Computed values

CsTl₂MgF₅ in Immm
functional: r²SCAN
hole mass (along a): 2.7 m_e
hole mass (along c): 4.6 m_e
hole mass (along b): 14 m_e

C₈H₇N₃ in P2₁/c
functional: r2SCAN+rVV10 shifted to the HSE06 gap
refractive index at 589 nm (at 38° from c): 1.64
refractive index at 589 nm (along b): 1.86
refractive index at 589 nm (at 34° from a): 2.14

Dy₆Zn₂₃ in Fm-3m
functional: r²SCAN
shear modulus: 48.9 GPa
Young's modulus: 123 GPa
Poisson ratio: 0.26
density: 8.37 g/cm³
hydrostatic bulk modulus: 86.1 GPa
universal anisotropy index: 0.27

MgAu₅ in P-62m
functional: r²SCAN
nearest neighbours (Au–Au): 2.87 Å
nearest neighbours (Mg–Au): 2.90 Å

Ag₂CuTaS₄ in Pmn2₁
functional: r²SCAN
formation energy: -0.59 eV per atom

C15H13Br2ClN2O3 in P-1
functional: HSE06
calculated least direct gap: 3.08 eV
calculated band gap with spin-orbit coupling: 3.02 eV

Cs2PdF4 in P4/mmm
functional: r²SCAN
hole mass (along c): 0.89 m_e

TlPb₂Cl₅ in P2₁/c
functional: HSE06
calculated band gap: 4.18 eV

Li4VBr6F in Cm
functional: r2SCAN+U+rVV10
hole mass (at 25° from [101]): 4.1 m_e
hole mass (along b): 12 m_e
hole mass (at 9° from [10−1]): 16 m_e

Na₃SmMn₃O₃(AsO₄)₃ in P6₃/m
functional: r2SCAN+U
mean Bader charge (Na): 0.90 e
mean Bader charge (Sm): 2.33 e
mean Bader charge (Mn): 1.86 e
mean Bader charge (As): 2.81 e
mean Bader charge (O): -1.27 e

C15H10N2S in P-1
functional: r2SCAN + SOC
valence spin splitting: 0.00 meV
valence spin splitting coefficient α: 0.00 eV Å
conduction spin splitting: 0.00 meV
conduction spin splitting coefficient α: 0.00 eV Å

Ba₆Bi₂SbN in P2₁/c
functional: r2SCAN shifted to the HSE06 gap + SOC
refractive index at long wavelengths: 3.08
electronic permittivity: 9.47
refractive index at 589 nm: 3.69
birefringence at long wavelengths: 0.127
birefringence at 589 nm: 0.217
onset of direct absorption at 1 per μm: 1.16 eV

Ba(N₃)Cl in P2₁/m
functional: r²SCAN
electron mass (at 2° from a): 0.66 m_e
electron mass (along b): 1.1 m_e
electron mass (at 2° from the normal to the ab plane): 2.1 m_e

HfZrPdAu in P4mm
functional: r²SCAN
unscreened plasma energy of free electrons: 4.19 eV
least unscreened plasma energy over polarisations: 4.02 eV
lowest plasmon: 12.90 eV
sunlight absorbed by an opaque piece: 45 %
daylight through a 10 nm film: 25 %
width of hyperbolic range: 0.00 eV

Sc2BiAs in P63/mmc
functional: r²SCAN
states at Fermi level with spin-orbit coupling: 0.26 per eV per atom

Sc₂NiSn in P2₁/m
functional: r²SCAN
bulk modulus: 86 GPa

Ti₅Ge₂As₂ in Cmce
functional: r²SCAN
mean Bader basin volume (Ti): 11.0 Å³
mean Bader basin volume (Ge): 21.2 Å³
mean Bader basin volume (As): 24.2 Å³

FePd₆Pt₂ in P4₂/mnm
functional: r²SCAN
resistivity times mean free path along worst axis: 11.7 ×10⁻¹⁶ Ω m²
spin polarisation of current: 32 %

Ca₅YPt₆ in Cmmm
functional: r²SCAN
states at the Fermi level: 0.18 per eV per atom

PrCuSb2 in P4/nmm
functional: r²SCAN
interband ε2 (3 eV): 17
interband ε2 (5 eV): 8.2

NiCl2·4H2O in P21/c
functional: r2SCAN+U+rVV10
mean Bader charge (Ni): 1.36 e
mean Bader charge (O): -1.24 e
mean Bader charge (H): 0.63 e
mean Bader charge (Cl): -0.71 e

RhHf₃S₆ in R-3
functional: r²SCAN
net magnetic moment: 0.00 μB per atom

CuZr₄Se₈ in F-43m
functional: r²SCAN
unscreened plasma energy of free electrons: 2.29 eV
lowest plasmon: 18.44 eV
sunlight absorbed by an opaque piece: 67 %
daylight through a 10 nm film: 40 %
mean interband ε2 from 800 to 2500 nm: 1.9

LaAs₂ in P2₁/c
functional: r2SCAN+rVV10
bulk over shear modulus: 1.63
longitudinal sound speed: 4.41 km/s
transverse sound speed: 2.56 km/s
mean sound speed: 2.84 km/s
Debye temperature: 289 K
minimum lattice thermal conductivity: 0.62 W/(m K)

Pd₈In₂As in P4/mmm
functional: r²SCAN
plasma frequency: 3.91 eV
rms Fermi velocity: 6.09 ×10⁵ m/s
resistivity times mean free path: 21.5 ×10⁻¹⁶ Ω m²
lowest plasma frequency: 3.41 eV
highest plasma frequency: 4.13 eV
resistivity times mean free path along best axis: 19.6 ×10⁻¹⁶ Ω m²

C₁₂H₈Br₂N₄Ni in Fdd2
functional: HSE06
calculated band gap: 3.02 eV

C₁₃H₁₁Cl₂N₂Sb in P2₁/m
functional: r2SCAN+rVV10
quadrupole coupling size (Sb): 933 MHz
highest NQR line (Sb): 280 MHz
field gradient Vzz (Cl): 9.50 ×10²¹ V/m²
field gradient's asymmetry (Cl): 0.18
quadrupole coupling size (Cl): 18.8 MHz
highest NQR line (Cl): 9.44 MHz

Cu₂AuGaSe₄ in I-42m
functional: r²SCAN
wavelength (dip in reflectance): 610 nm
reflectance (dip in reflectance): 3 %

Nb₂Mo₄Ge₃C₃ in C2/c
functional: r²SCAN
formation energy: -0.26 eV per atom

CrPaTiO₆ in P-31c
functional: r2SCAN+U shifted to the HSE06 gap
refractive index at 589 nm (across c): 2.44
refractive index at 589 nm (along c): 2.22

Sc₈C₃O₄N in R-3m
functional: r²SCAN
interband ε2 (3 eV): 6.0
interband ε2 (5 eV): 5.9

Ba4SrCa2 in R-3m
functional: r²SCAN
mean Bader basin volume (Ba): 52.6 Å³
mean Bader basin volume (Sr): 53.9 Å³
mean Bader basin volume (Ca): 62.3 Å³